Simulation summary

Compound  Symmetry  System  Method  Remark  Result
(001)-oriented Ca1 Ni4 Sb2 surface  P42/mnm, No. 136  9.8 Å thick layer  r2SCAN  -  density of states within about 0.2 eV of the Fermi level 0.928 states/eV per atom
Cu1 Pd4  I4/mmm, No. 139  -  PBEsol  -  density of states within about 0.2 eV of the Fermi level 1.671 states/eV per atom
Al4 Mn1  I4/m, No. 87  -  TASK  -  density of states within about 0.2 eV of the Fermi level 0.465 states/eV per atom; spin polarisation near the Fermi level -25.27 %; largest spin moment on one atom 3.038 μB
YRhPO  P4/nmm  (100) surface, 7.8 Å film  r2SCAN  -  density of states within about 0.2 eV of the Fermi level 0.201 states/eV per atom
Rb2NbF2Br4  C2/m  -  PBEsol  doubtful: a missing or small moment may come from starting with too little spin, or none  density of states within about 0.2 eV of the Fermi level 0.479 states/eV per atom
(110)-oriented Fe1 Mo1 V2 surface  Fm-3m, No. 225  6.2 Å thick layer  HSE06  -  density of states within about 0.2 eV of the Fermi level 0.616 states/eV per atom
(11-20)-oriented Au3 Zn1 surface  P-6m2, No. 187  7.3 Å thick layer  LDA  -  density of states within about 0.2 eV of the Fermi level 0.297 states/eV per atom
(10-10)-oriented Au2 Ga2 Mg1 Sr1 surface  P-3m1, No. 164  3.9 Å thick layer  r2SCAN+SOC  doubtful  density of states within about 0.2 eV of the Fermi level 0.505 states/eV per atom